Computed values

Q: What does r²SCAN give for Pd3PtSn4 (Pm)?
A: The mean separation ⟨d⟩ between palladium and its 10 closest neighbors is 2.910 Å and the mean separation ⟨d⟩ between platinum and its 10 closest neighbors is 2.909 Å.

Q: What does r²SCAN give for Sc4Pd3AuAg4 (Imm2)?
A: The mean separation ⟨d⟩ between palladium and its 10 closest neighbors is 2.874 Å.